Computed values

HISS run on near-interface H interstitial in nitrided SiO₂/4H-SiC on the polar faces, 4.9 Å into the 4H-SiC from interface 1, the Si face, (0001), of 4H-SiC against nitrided SiO2, bonded to 1 C + 1 Si at charge +1, bonded to 4 Si at charge -1 (remark: one site in one model; a metastable level in HSE06; the same calculation in HSE06 missed its lab check) finished: Fermi level above the 4H-SiC VBM at which charge states +1 and 0 have equal formation energy = 2.76 eV
TASK run on interstitial hydrogen near the 4H-SiC(0001)/Al₂O₃ interface, 3.7 Å into the amorphous Al2O3 from interface 1, the Si face, (0001), of 4H-SiC against Al2O3, bonded to 1 O at charge +1, bonded to 2 Al at charge -1 (remark: one site in one model; a metastable level in HSE06; its depth differs with its charge; the same calculation in HSE06 missed its lab check) finished: Fermi level above the 4H-SiC VBM at which charge states 0 and -1 have equal formation energy = 0.15 eV